First-principles data

second intermediate for Si-N bond breaking in silicon nitride wet etching (cluster model Si(NHSiH3)(NH2)2-NH2, aqueous, H2O attack assisted by NH3), 3 further explicit waters, etchant at 1 mol/L, associative path; at this point: adduct / ωB97M-V/SMD//B3LYP-D4 / bond order (Wiberg) of the Si–N linkage to the departing fragment 0.73 / IAO net charge q(Si) of the central atom 1.72 e / partial charge on the leaving nitrogen from intrinsic atomic orbital analysis -1.00 e / Si–O Wiberg index for the newly created bond 0.71
third intermediate of the aqueous NH3 etch of Si₃N₄ in which water cleaves the Si-N bond of the cluster Si(NH2)(OH)2-N(SiH3)2, 3 further explicit waters, etchant at 1 mol/L, associative path; at this point: adduct / ωB97M-V/SMD//B3LYP-D4 / bond order (Wiberg) of the Si–N linkage to the departing fragment 0.38 / IAO net charge q(Si) of the central atom 1.83 e / partial charge on the leaving nitrogen from intrinsic atomic orbital analysis -1.13 e
second transition state in the aqueous cleavage of the Si-N bond of SiCl(OH)2-NHSiH3 (a cluster model of nitride with leftover Cl) by H2F3⁻, 3 further explicit waters, etchant at 1 mol/L, associative path; at this point: H transfer / ωB97M-V/SMD//B3LYP-D4 / bond order (Wiberg) of the Si–N linkage to the departing fragment 0.62 / IAO net charge q(Si) of the central atom 1.81 e / partial charge on the leaving nitrogen from intrinsic atomic orbital analysis -1.08 e
intermediate 2 of the aqueous Si(OH)3-NH2 + OH⁻ reaction (silicon nitride cluster model, Si–N cleavage), 2 further explicit waters, etchant at 1 mol/L, associative path; at this point: adduct / ωB97M-V/SMD//B3LYP-D4 / bond order (Wiberg) of the Si–N linkage to the departing fragment 0.38 / IAO net charge q(Si) of the central atom 1.85 e / partial charge on the leaving nitrogen from intrinsic atomic orbital analysis -0.77 e
the first intermediate in the aqueous cleavage of the Si-N bond of Si(NHSiH3)(NH2)2-NHSiH3 (a cluster model of silicon nitride) by F⁻ with NH4⁺, 3 further explicit waters, etchant at 1 mol/L, its parts already together, associative path; at this point: adduct / ωB97M-V/SMD//B3LYP-D4 / bond order (Wiberg) of the Si–N linkage to the departing fragment 0.73 / IAO net charge q(Si) of the central atom 1.73 e / partial charge on the leaving nitrogen from intrinsic atomic orbital analysis -1.17 e / Si–F Wiberg index for the newly created bond 0.34
fourth intermediate in the aqueous cleavage of the Si-N bond of Si(NH2)2(OH)-N(SiH3)2 (a cluster model of silicon nitride) by HF with H3PO4, 3 further explicit waters, etchant at 1 mol/L, its parts already together, associative path; at this point: adduct / ωB97M-V/SMD//B3LYP-D4 / bond order (Wiberg) of the Si–N linkage to the departing fragment 0.70 / IAO net charge q(Si) of the central atom 1.85 e / partial charge on the leaving nitrogen from intrinsic atomic orbital analysis -1.35 e / Si–F Wiberg index for the newly created bond 0.59
second transition state in the aqueous cleavage of the Si-N bond of Si(SiH3)2(NH2)-NHSiH3 (a cluster model of silicon-rich nitride) by water, 3 further explicit waters, in pure water, associative path; at this point: 2 H transfers / ωB97M-V/SMD//B3LYP-D4 / bond order (Wiberg) of the Si–N linkage to the departing fragment 0.62 / IAO net charge q(Si) of the central atom 0.93 e / partial charge on the leaving nitrogen from intrinsic atomic orbital analysis -0.95 e
first intermediate in the aqueous cleavage of the Si-N bond of Si(NH2)(OH)2-NH2 (a cluster model of silicon nitride) by HF with HCl, 3 further explicit waters, etchant at 1 mol/L, its parts already together, associative path; at this point: adduct / ωB97M-V/SMD//B3LYP-D4 / bond order (Wiberg) of the Si–N linkage to the departing fragment 0.43 / IAO net charge q(Si) of the central atom 1.87 e / partial charge on the leaving nitrogen from intrinsic atomic orbital analysis -0.77 e / Si–F Wiberg index for the newly created bond 0.51
transition state 1 of the Si(CH2SiH3)(OH)2-NHSiH3 + H2PO4⁻ reaction in water (Si–N scission, cluster model of SiCN), 3 further explicit waters, etchant at 1 mol/L, associative path; at this point: Si-O forms / ωB97M-V/SMD//B3LYP-D4 / bond order (Wiberg) of the Si–N linkage to the departing fragment 0.54 / IAO net charge q(Si) of the central atom 1.79 e / partial charge on the leaving nitrogen from intrinsic atomic orbital analysis -0.94 e / Si-O Wiberg bond order (forming bond) 0.07
third transition state in the aqueous cleavage of the Si-N bond of Si(OSiH3)3-NHSiH3 (a cluster model of silicon oxynitride) by F⁻ with NH4⁺, 3 further explicit waters, etchant at 1 mol/L, its parts already together, associative path; at this point: Si-N breaks / ωB97M-V/SMD//B3LYP-D4 / bond order (Wiberg) of the Si–N linkage to the departing fragment 0.17 / IAO net charge q(Si) of the central atom 1.94 e / partial charge on the leaving nitrogen from intrinsic atomic orbital analysis -0.98 e
the fifth transition state in the aqueous cleavage of the Si-N bond of Si(NH2)F2-NHSiH3 (a cluster model of silicon nitride) by HF with H3PO4, 3 further explicit waters, etchant at 1 mol/L, its parts already together, associative path; at this point: Si-O forms / ωB97M-V/SMD//B3LYP-D4 / bond order (Wiberg) of the Si–N linkage to the departing fragment 0.54 / IAO net charge q(Si) of the central atom 2.00 e / partial charge on the leaving nitrogen from intrinsic atomic orbital analysis -0.95 e / Si-O Wiberg bond order (forming bond) 0.05
first transition state in the aqueous cleavage of the Si-N bond of Si(OSi(OH)3)(OH)2-NHSiH3 (a cluster model of nitride with silica on it) by HF with H3PO4, 3 further explicit waters, etchant at 1 mol/L, its parts already together, associative path; at this point: Si-F forms / ωB97M-V/SMD//B3LYP-D4 / bond order (Wiberg) of the Si–N linkage to the departing fragment 0.52 / IAO net charge q(Si) of the central atom 1.91 e / partial charge on the leaving nitrogen from intrinsic atomic orbital analysis -0.94 e / Si-F Wiberg bond order (forming bond) 0.15
the third transition state in the aqueous cleavage of the Si-N bond of Si(NH2)2F-NHSiH3 (a cluster model of silicon nitride) by OH⁻, 6 further explicit waters, etchant at 1 mol/L, associative path; at this point: Si-N breaks and H transfer / ωB97M-V/SMD//B3LYP-D4 / bond order (Wiberg) of the Si–N linkage to the departing fragment 0.34 / IAO net charge q(Si) of the central atom 1.80 e / partial charge on the leaving nitrogen from intrinsic atomic orbital analysis -0.95 e
TS1, in water, for the OH⁻ anion, accompanied by N(CH3)4⁺, cleaving the Si-N bond of Si(CH3)(OH)2-NHSiH3 (SiCN cluster model), 3 further explicit waters, etchant at 1 mol/L, its parts already together, associative path; at this point: Si-O forms and H transfer / ωB97M-V/SMD//B3LYP-D4 / bond order (Wiberg) of the Si–N linkage to the departing fragment 0.75 / IAO net charge q(Si) of the central atom 1.74 e / partial charge on the leaving nitrogen from intrinsic atomic orbital analysis -1.19 e / Si-O Wiberg bond order (forming bond) 0.19
first transition state in the aqueous cleavage of the Si-N bond of Si(NH2)(OH)2-N(SiH3)2 (a cluster model of silicon nitride) by two HF, 3 further explicit waters, etchant at 1 mol/L, its parts already together, associative path; at this point: Si-F forms / ωB97M-V/SMD//B3LYP-D4 / bond order (Wiberg) of the Si–N linkage to the departing fragment 0.75 / IAO net charge q(Si) of the central atom 1.85 e / partial charge on the leaving nitrogen from intrinsic atomic orbital analysis -1.34 e / Si-F Wiberg bond order (forming bond) 0.15
first transition structure for hydrolytic scission of the Si-N bond of SiF3-NHSi(CH3)3, a molecular model of SiCN, in water, 3 further explicit waters, in pure water, associative path; at this point: Si-O forms / ωB97M-V/SMD//B3LYP-D4 / bond order (Wiberg) of the Si–N linkage to the departing fragment 0.87 / IAO net charge q(Si) of the central atom 2.00 e / partial charge on the leaving nitrogen from intrinsic atomic orbital analysis -1.18 e / Si-O Wiberg bond order (forming bond) 0.22
the third transition state in the aqueous cleavage of the Si-N bond of Si(CH3)(NH2)2-NHSiH3 (a cluster model of SiCN) by HO2⁻ (keeping its O-O bond), 3 further explicit waters, etchant at 1 mol/L, associative path; at this point: Si-N breaks / ωB97M-V/SMD//B3LYP-D4 / bond order (Wiberg) of the Si–N linkage to the departing fragment 0.17 / IAO net charge q(Si) of the central atom 1.68 e / partial charge on the leaving nitrogen from intrinsic atomic orbital analysis -1.00 e